| formula | functional | remark | energy barrier for passing through the monolayer from the landing site [eV] |
|---|---|---|---|
| one copper atom on an unsupported 1H-MoSe2 monolayer with two neighbouring columns of selenium removed | RPBE on r2SCAN+rVV10 geometries | not checked against measurements; leaving the opening costs more | 1.33 |
| single Re atom on freestanding pristine monolayer 1T-HfSe2 | r2SCAN+rVV10 | not checked against measurements | 1.31 |